First-principles data

| crystal | system | theory | remark | γ [J/m2] |
|---|---|---|---|---|
| the (201) surface of antipolar orthorhombic (Pbca) Hf0.5Zr0.5O2 | long axis a, with water at a chemical potential of -1.5 eV from a free molecule's energy at 0 K, lowest termination found | r2SCAN+rVV10 | this method missed its lab check | 1.64 |